Calculated properties

| Compound | Space group | System | Functional | Remark | Defect formation energy [eV] |
|---|---|---|---|---|---|
| CaF2 | I4/mmm | neutral F vacancy, under +1.5% of biaxial strain in the (001) plane, 24-atom cell, Ca-rich | PBEsol | - | 0.67 |
| In2GaAl5N8 | No. 156 | neutral Al-site vacancy (V_Al) (site 4 of 5), 48-atom supercell, elemental reference states | PBE | - | 8.12 |
| PtAu | No. 166 | neutral Au on the Pt site (Au_Pt), 32-atom cell, Au-rich growth conditions | PET-OMAD-S (machine-learned potential) | - | 0.15 |
| gray tin (tin) | - | neutral Cu at an interstitial site (Cu_i), 32-atom supercell, elemental reference states | MACE-MPA-0 (machine-learned potential) | - | 1.08 |
| Hf2SSe3 | P3m1 | neutral Se vacancy (site 1 of 6), 36-atom cell, from the pure elements | PBE+D3(BJ) | - | 3.54 |
| In2CS | No. 160 | neutral In-site vacancy (V_In) (4-fold site), 28-atom supercell, elemental reference states | MACE-MPA-0 (machine-learned potential) | - | 1.59 |
| ordered Hf0.75Ti0.25Se2 | No. 10 | neutral Se-site vacancy (V_Se) (site 2 of 4), 24-atom supercell, elemental reference states | PBE+D3(BJ) | doubtful | 3.63 |
| InGa5N6 | No. 156 | neutral N-site vacancy (V_N) (site 1 of 6), 36-atom supercell, elemental reference states | PBE | - | 3.38 |
| Mg6ZnO7 | No. 12 | neutral Mg-site vacancy (V_Mg) (site 2 of 3), 42-atom supercell, elemental reference states | PET-OMat-S (machine-learned potential) | - | 7.82 |
| SrTaNO2 | No. 12 | neutral O-site vacancy (V_O) (site 4 of 4), 40-atom supercell, elemental reference states | MACE-MPA-0 (machine-learned potential) | - | 5.85 |
| Zn2SSe | R3m | neutral Zn vacancy (next to 3 S and 1 Se), 28-atom cell, from the pure elements | MACE-MPA-0+D3(BJ) (machine-learned potential) | - | 3.11 |
| Si3Ge5 | Pmm2 | neutral Si vacancy (next to 3 Ge and 1 Si), under +0.75% of biaxial strain in the (100) plane ({110} on the underlying cubic axes), 32-atom cell, Ge-rich | PET-OMAD-S (machine-learned potential) | - | 2.60 |
| ordered In0.5Ga0.5Sb | No. 8 | neutral Sb on the In site (Sb_In), 36-atom supercell, elemental reference states | PBEsol | - | 0.32 |
| Cd4SSeTe2 | No. 160 | neutral S on the Se site (S_Se), 32-atom supercell, elemental reference states | PBE+D4 | - | -0.22 |
| Cd4Mg2S3Se3 | No. 164 | neutral Mg-site vacancy (V_Mg), 36-atom supercell, elemental reference states | PET-OMat-S (machine-learned potential) | - | 3.72 |
| ZrTa5C6 | No. 164 | neutral Ta-site vacancy (V_Ta) (site 2 of 3), 36-atom supercell, elemental reference states | r2SCAN | doubtful | 3.98 |